Simulation summary

- Nb in place of one Si atom in the top plane of the Mo/Si-terminated tetragonal MoSi2(110) surface: r2SCAN+rVV10 on rescaled rev-vdW-DF2 geometries (remark: the same calculation in rev-vdW-DF2 missed its lab check on pure metals) substitution energy of Nb for Si relative to bulk Nb and bulk Si 0.33 eV, segregation energy relative to the equivalent site 4.5 Å below the surface (negative if this site is favored) -2.07 eV
- ordered Hf₀.₅Zr₀.₅O₂ in Pc, no. 7, nearest-neighbor W_Hf–Hᵢ pair, net spin 1 μB at charge -2 and 0 μB at charge -3, in a metastable form at charge -2: HSE (remark: such energies were too low in their lab check) vertical optical transition energy for electron ionization at q = -3 1.75 eV
- cubic (zinc blende) GaN with 18.8 cation% substitutional Ca and compensating N vacancies (6.25% of N sites), stress-free, one quasi-random Ga39Ca9N45 cell: GGA-PBEsol (remark: not checked against measurements) a 4.622 angstrom
- amorphous multicomponent oxide with In, Ga and Zn cations in a mole ratio of 2:1:2, In atom (neighbours O at 2.07, 2.16, 2.21 and 2.52 Å; H at 1.76 Å; nearest metal Ga at 3.08 Å; 1.76 Å from the defect) at an O vacancy holding one H (charge +1; as H on metal; the missing O was bonded to 2 In and 1 Zn; nearest metals In at 2.1 Å, Zn at 2.5 Å, Zn at 2.6 Å, In at 2.7 Å and Zn at 3.2 Å): LAK on r2SCAN geometries (remark: such values missed their lab check, which had only other elements; a learned potential made the glass) ¹¹⁵In NMR quadrupolar coupling parameter C_Q -383 MHz, electric-field-gradient (EFG) asymmetry η 0.16